Calculated properties

DFT-HSE06 predicts that aluminum and fluorine co-doped monoclinic ZrO₂ (P21/c) with cation-site and anion-site dopant fractions of 3.12% and 1.56% respectively (stress-free, one quasi-random Zr31AlO63F cell) has an orientationally averaged static dielectric constant, clamped cell of 19.0, an ε_min^S (static, smallest principal value) of 16.1, a middle eigenvalue of the static dielectric tensor at fixed strain of 19.8 and a largest principal static relative permittivity ε^S of 21.0. r²SCAN+rVV10 predicts that one He atom in Si₂N₂O (amorphous) (at one cell's bottleneck, in a ring of 7 Si, 6 N and 1 O atoms, centred 1.91 Å from the nearest atom of the undisturbed glass, closest contact He to O 2.04 Å) (remark: not checked against measurements; a learned potential made the glass) has an ETS − E_gas for permeation (TS: highest point of the easiest path through the glass, gas: free-gas reference state) of 0.93 eV, a percolation barrier for diffusion through the glass, measured from the deepest site of 0.85 eV and a zero-point energy (ZPE) correction to the energy barrier for permeation of 0.08 eV. scalar-relativistic ωB97M-V predicts that an isolated pair of neutral O and Ne atoms (lowest electronic state found, relative to the separate atoms) (remark: not checked against measurements) has an interaction potential at an internuclear distance of 2.2 Å of 0.127 eV, an interaction potential at an internuclear distance of 2.4 Å of 0.042 eV and an interaction potential at an internuclear distance of 2.6 Å of 0.010 eV. HSE06 on r²SCAN+rVV10 geometries predicts that GaN:Gd (8.33 cat%), layered hexagonal structure with the layers fixed flat (clamped to the wurtzite phase's (0001) plane at +2% biaxial strain, one quasi-random Ga44Gd4N48 cell) (remark: this method missed its lab check; 4f levels left out) has a calculated band-gap energy (counting any defect levels) of 2.72 eV. r²SCAN on r²SCAN+rVV10 geometries gives the reaction Na-O + H2O → Na-OH + H-O of one molecule with one Na-O bond in amorphous Na2Si2O5 (at the bond with the lowest transition state found) (remark: barely checked against measurements; a learned potential made the glass; probably about 0.2 eV too low, to judge by coupled cluster on molecules; the search is unsure in glasses with a metal; not counting bonds whose product is barely a minimum) a reaction barrier measured from the molecule's most stable state beside the bond of 0.53 eV. optB88-vdW//rev-vdW-DF2 gives atomic chlorine adsorbed on the Si-terminated (111) surface of CoSi₂ with 5.4 preadsorbed SiCl per nm² (1.12 nm² cell) (remark: the same calculation in rev-vdW-DF2 missed its lab check on clean surfaces) an E_ads (negative if bound) of -2.99 eV and a ΔΔE_ads vs. clean surface (positive = weaker binding) of 0.17 eV. RPBE on rescaled r²SCAN geometries predicts that a self-supporting film (orientation (110), thickness 0.76 nm) of Cu [Fm3̄m] (6 atomic layers, with 5.5 N atoms/nm² adsorbed in an ordered layer on the top face) (remark: not checked against measurements) has a surface binding energy per adsorbed N atom with respect to ½ N₂ (negative if favourable, not ZPE-corrected) of 1.46 eV. ωB97M-V//r²SCAN+rVV10 predicts that the reaction benzotriazole → C6H4N3* + H* (by N-H scission, opening one of the surface's Si-N bonds) on amorphous Si₃N₄ with surface densities of 4.3 NH₂ and 4.3 NH per nm² (1.16 nm² cell) (remark: r2SCAN+rVV10 missed its lab check on barriers; its edge-sharing tetrahedra may be unusually reactive; one patch of a glass that a learned potential made; the slab has a lower form) has an activation barrier from the adsorbed state of 0.58 eV and a transition-state energy referenced to the reactants at infinite separation of -0.56 eV.